First-principles data

Task: estimate the r²SCAN result for an O atom (bonded to 1 In, 1 Ga and 2 Zn; 3.99 Å from the defect) at interstitial H (charge -1; as a hydroxyl; nearest metals Ga at 2.5 Å, Ga at 2.5 Å, Ga at 2.8 Å, Ga at 2.9 Å and In at 3.0 Å) in amorphous InGaZnO4 (remark: such values missed their lab check; a learned potential made the glass; metals trap two of the electrons, and in HSE06 such forms are almost never as stable as charge +1; includes a lasting rearrangement of the glass).
Answer: ¹⁷O NMR quadrupolar coupling parameter C_Q -2.23 MHz and EFG tensor asymmetry 0.58